Computed values

Q: What does ωB97M-V/SMD//B3LYP-D4 with no outer waters give for [Si(C2H4NO2)(OH)3] dissolved in water (trigonal bipyramidal, singlet, ligand bound by 1 O on N and 1 carbonyl O, protonated at amide N; ligand, in any protonation state: acetohydroxamate)?
A: The HOMO energy is -9.859 eV, the LUMO energy (may be a diffuse state) is 0.724 eV, the continuum solvation energy is -94.9 kJ/mol and the dipole moment is 9.65 D.

Task: estimate the ωB97M-V/SMD//B3LYP-D4 with no outer waters result for [Zn(C3H5O3)(H2O)5]⁺(aq) (octahedral, singlet, ligand bound by 1 carboxyl O, protonated at alcohol O; ligand, in any protonation state: L-lactate).
Answer: HOMO energy -10.265 eV, LUMO energy (may be a diffuse state) 0.370 eV, continuum solvation energy -385.5 kJ/mol and dipole moment (about the center of mass) 17.76 D

Task: estimate the ωB97M-V/SMD//B3LYP-D4 with no outer waters result for the [Mn(C2H3N3)(H2O)5]²⁺ complex in water (octahedral, sextet, ligand bound by 1 ring N, protonated at ring N; ligand, in any protonation state: 1,2,4-triazole).
Answer: HOMO energy -9.607 eV, LUMO energy (may be a diffuse state) 0.390 eV, continuum solvation energy -794.1 kJ/mol and dipole moment (about the center of mass) 4.30 D

Q: What does ωB97M-V/SMD//B3LYP-D4 with no outer waters give for [Fe(CN)4(H2O)2]²⁻ in aqueous solution (octahedral, singlet, ligand bound by 4 C; ligand, in any protonation state: cyanide) (remark: a species may have a lower form)?
A: The HOMO energy is -8.335 eV, the LUMO energy (may be a diffuse state) is 0.924 eV, the continuum solvation energy is -801.1 kJ/mol and the dipole moment (about the center of mass) is 16.82 D.

Q: What does ωB97M-V/SMD//B3LYP-D4 with no outer waters give for [Sb(C6H4O2)(OH)(H2O)] dissolved in water (seesaw, singlet, ligand bound by 2 phenolic O; ligand, in any protonation state: catecholate)?
A: The HOMO energy is -7.922 eV, the LUMO energy (may be a diffuse state) is 0.841 eV, the continuum solvation energy is -108.4 kJ/mol and the dipole moment is 9.84 D.

Task: estimate the ωB97M-V/SMD//B3LYP-D4 with no outer waters result for [Ge(H2SiO4)(OH)4]²⁻ in aqueous solution (trigonal bipyramidal, singlet, ligand bound by 1 O, protonated at O ×2; ligand, in any protonation state: silicate).
Answer: HOMO energy -9.372 eV, LUMO energy (may be a diffuse state) 0.717 eV, continuum solvation energy -859.5 kJ/mol and dipole moment (about the center of mass) 4.96 D

Q: What does ωB97M-V/SMD//B3LYP-D4 with no outer waters give for [SiO2F(OH)]²⁻ in aqueous solution (tetrahedral coordination, spin singlet)?
A: The HOMO energy is -8.756 eV, the LUMO energy (may be a diffuse state) is 0.951 eV, the continuum solvation energy is -1006.4 kJ/mol and the dipole moment (about the center of mass) is 6.47 D.

Q: What does ωB97M-V/SMD//B3LYP-D4 with no outer waters give for [Sc(SO4)(H2O)5]⁺(aq) (pentagonal bipyramidal, singlet, ligand bound by 2 sulfuryl O; ligand, in any protonation state: sulfate)?
A: The HOMO energy is -10.399 eV, the LUMO energy (may be a diffuse state) is 0.363 eV, the continuum solvation energy is -580.6 kJ/mol and the dipole moment (about the center of mass) is 30.63 D.

Task: estimate the ωB97M-V/SMD//B3LYP-D4 with no outer waters result for aqueous C2H9N2⁺ (singlet, protonated at amine N; ligand, in any protonation state: ethylenediamine).
Answer: HOMO energy -9.733 eV, LUMO energy (may be a diffuse state) 1.189 eV, continuum solvation energy -287.6 kJ/mol and dipole moment (about the center of mass) 4.80 D

Q: What does ωB97M-V/SMD//B3LYP-D4 with no outer waters give for the [Sc(NO3)(H2O)5]²⁺ complex in water (pentagonal bipyramidal, singlet, ligand bound by 2 O; ligand, in any protonation state: nitrate)?
A: The HOMO energy is -11.593 eV, the LUMO energy (may be a diffuse state) is 0.091 eV, the continuum solvation energy is -952.1 kJ/mol and the dipole moment (about the center of mass) is 16.61 D.

Q: What does ωB97M-V/SMD//B3LYP-D4 with no outer waters give for aqueous [Ga(S2O3)(H2O)5]⁺ (octahedral, singlet, ligand bound by 1 S; ligand, in any protonation state: thiosulfate)?
A: The HOMO energy is -9.450 eV, the LUMO energy (may be a diffuse state) is 0.218 eV, the continuum solvation energy is -599.0 kJ/mol and the dipole moment (about the center of mass) is 33.40 D.

Task: estimate the ωB97M-V/SMD//B3LYP-D4 with no outer waters result for the [Co(C2H7NO)2(H2O)2]²⁺ complex in water (octahedral, quartet, ligand bound by 2 alcohol OH and 2 amine N, protonated at coordinated alcohol O ×2; ligand, in any protonation state: ethanolamine).
Answer: HOMO energy -9.677 eV, LUMO energy (may be a diffuse state) 0.581 eV, continuum solvation energy -803.2 kJ/mol and dipole moment (about the center of mass) 0.90 D

Q: What does ωB97M-V/SMD//B3LYP-D4 with no outer waters give for the [Ru(NO2)(H2O)5]²⁺ complex in water (octahedral, doublet, ligand bound by 1 N; ligand, in any protonation state: nitrite)?
A: The HOMO energy is -10.700 eV, the LUMO energy (may be a diffuse state) is -1.780 eV, the continuum solvation energy is -1028.2 kJ/mol and the dipole moment (about the center of mass) is 15.87 D.

Q: What does ωB97M-V/SMD//B3LYP-D4 with no outer waters give for the monoanion [TiO(H3SiO4)(OH)2]⁻ in water solution (tetrahedral, singlet, ligand bound by 1 O, protonated at O ×3; ligand, in any protonation state: silicate)?
A: The HOMO energy is -10.604 eV, the LUMO energy (may be a diffuse state) is 0.635 eV, the continuum solvation energy is -299.6 kJ/mol and the dipole moment (about the center of mass) is 6.72 D.

Task: estimate the ωB97M-V/SMD//B3LYP-D4 with no outer waters result for aqueous [GaF5]²⁻ (trigonal bipyramidal, singlet).
Answer: HOMO energy -11.356 eV, LUMO energy (may be a diffuse state) 0.808 eV, continuum solvation energy -869.2 kJ/mol and dipole moment (about the center of mass) 0.04 D

Task: estimate the ωB97M-V/SMD//B3LYP-D4 with no outer waters result for aqueous [Ni(C2H8N2)2(H2O)2]²⁺ (octahedral, triplet, ligand bound by 4 amine N; ligand, in any protonation state: ethylenediamine).
Answer: HOMO energy -9.133 eV, LUMO energy (may be a diffuse state) 0.650 eV, continuum solvation energy -791.3 kJ/mol and dipole moment (about the center of mass) 3.81 D